{"compound": "tetragonal Co₃Pt₄Cu", "space_group": "P4/mmm", "method": "r²SCAN+rVV10", "remark": "doubtful: it includes the strain energy of another functional's geometry", "formation enthalpy [eV per atom]": -0.16}
{"compound": "γ-indium monoselenide", "method": "rVV10", "unit-cell parameter a [Å]": 4.117, "lattice parameter c [Å]": 25.06, "experiment": "a = 4.005, c = 24.96 Å (rhombohedral, X-ray diffraction)"}
{"compound": "tetragonal SrIrGe₃", "space_group": "I4mm", "system": "neutral strontium monovacancy, 25-site supercell", "method": "HSE06", "D(E) averaged from about 0.4 eV below to about 0.4 eV above EF [states/eV per atom]": 0.376}
{"compound": "triclinic trizinc diantimonide(100) surface", "space_group": "P-1", "system": "12.7 Å slab", "method": "PBEsol", "electron affinity χ [eV]": 4.05}